First-principles data

Ba3MgCdSb2Te2 (space group R3m)
functional: G0W0 from r2SCAN (with r2SCAN's spin-orbit coupling added)
smallest direct bandgap in single-shot GW (G₀W₀) with spin–orbit effects: 1.31 eV
theoretical difference between the direct and fundamental band gaps (G0W0+SOC): 0.00 eV

Cd3Sn2TeI4Br4 (space group P-3m1)
functional: G0W0 from r2SCAN (with r2SCAN's spin-orbit coupling added)
smallest direct bandgap in single-shot GW (G₀W₀) with spin–orbit effects: 1.28 eV

Ba2CaMoO6 (space group I4/m)
functional: G0W0 from r2SCAN (with r2SCAN's spin-orbit coupling added)
smallest direct bandgap in single-shot GW (G₀W₀) with spin–orbit effects: 3.95 eV
theoretical difference between the direct and fundamental band gaps (G0W0+SOC): 0.02 eV

AgMg3Pd(PO4)3 (space group C2/c)
functional: G0W0 from r2SCAN (with r2SCAN's spin-orbit coupling added)
smallest direct bandgap in single-shot GW (G₀W₀) with spin–orbit effects: 3.78 eV
theoretical difference between the direct and fundamental band gaps (G0W0+SOC): 0.01 eV

ScInSe2 (space group R-3m)
functional: G0W0 from r2SCAN (with r2SCAN's spin-orbit coupling added)
smallest direct bandgap in single-shot GW (G₀W₀) with spin–orbit effects: 1.77 eV
theoretical difference between the direct and fundamental band gaps (G0W0+SOC): 0.88 eV

Cs2Te2 (space group Cmmm)
functional: G0W0 from r2SCAN (with r2SCAN's spin-orbit coupling added)
smallest direct bandgap in single-shot GW (G₀W₀) with spin–orbit effects: 2.18 eV
theoretical difference between the direct and fundamental band gaps (G0W0+SOC): 0.16 eV

KYZnTe3 (space group Cmcm)
functional: G0W0 from r2SCAN (with r2SCAN's spin-orbit coupling added)
smallest direct bandgap in single-shot GW (G₀W₀) with spin–orbit effects: 2.47 eV
theoretical difference between the direct and fundamental band gaps (G0W0+SOC): 0.02 eV

CdSeS (space group P213)
functional: G0W0 from r2SCAN (with r2SCAN's spin-orbit coupling added)
smallest direct bandgap in single-shot GW (G₀W₀) with spin–orbit effects: 2.22 eV
theoretical difference between the direct and fundamental band gaps (G0W0+SOC): 0.25 eV